Calculated properties

[r2SCAN+U] EuVF6 in R-3: absorptive part of the interband relative permittivity at 3 eV = 0.00, absorptive part of the interband relative permittivity at 5 eV = 0.24